Simulation summary

DFT-LDA run on MgZn₂S₃ in Cm, (0 1 0) face, 17.2 Å film finished: E_vac − E_VBM = 6.12 eV
PBE+D3(BJ) run on hcp magnesium, (0001) face, 10.3 Å film (remark: doubtful: it includes the strain energy of another functional's geometry) finished: specific surface energy = 0.80 J/m^2 [experiment: Mg (P63/mmc): mean surface energy = 0.79 J/m²]
GGA-PBE run on alpha-tungsten, (1 1 0) face, 11.3 Å film finished: avg. NN distance r_NN = 2.702 angstrom, film thickness measured between the outermost atomic centers = 8.842 angstrom, minimum distance between any two atoms = 2.688 angstrom
DFT-LDA run on Pt₃S₂Se₄ in C2/m, nanosheet, 1 layer finished: electron affinity χ = 4.62 eV
PBE+D3 run on In₂GaPAs₂ in Imm2, (0 1 0) face, 6.2 Å film finished: E_vac − E_VBM = 4.74 eV
MACE-MPA-0 (machine-learned potential) run on AlInGa₂Zn₂O₈ in Pm finished: mean atomic volume = 11.4 Å³ per atom
MACE-MPA-0 (machine-learned potential) run on NbWS₄ in P-6m2, substitutional P impurity at the S site (next to 3 W), 1 in 16 (remark: doubtful: it includes the strain energy of another functional's geometry) finished: ΔE_sub = 1.28 eV
PW91 run on Hf₅CN₄ in I4/m, neutral H interstitial, 30-atom cell finished: N(E) within ~0.4 eV of E_F = 0.267 states/eV per atom